Simulation summary

PBEsol gives Sr2CaLaNi8 (R3m, #160) (under 12 GPa) a calculated Eg of 0.00 eV.
HSE06 predicts that Lu2AsTe (P6_3/mmc, #194) (in the Sc2AsTe lattice) has a calculated Eg of 0.00 eV.
HSE06@PBE gives BaPbSn2O6 (Amm2) (+0.5% biaxial strain in the (001) plane) a calculated Eg of 2.27 eV.
WC predicts that NiCu (P3m1, #156) (under 4 GPa) has a calculated Eg of 0.00 eV.